DFT results

PBEsol (partly with r2SCAN force constants) + T-matrix and Boltzmann transport gives Ge_Mg in MgO [#225] (charge state q = 0) (remark: the same calculation in r2SCAN missed its lab check) a defect density threshold for 10% suppression of κph at room temperature of 2.9e+19 cm⁻³ and a defect density threshold for 50% suppression of κph at room temperature of 4.7e+20 cm⁻³.
r2SCAN + T-matrix and Boltzmann transport predicts that Br_C in beta-SiC (q = +3, without phonon-carrier scattering) (remark: this method missed its lab check on dopants that give free carriers; the defect's scattering is probably a little low; may not be converged in the phonon mesh) has a defect density threshold for 10% suppression of κph at room temperature of 2.2e+18 cm⁻³ and a defect density threshold for 50% suppression of κph at room temperature of 5.2e+19 cm⁻³.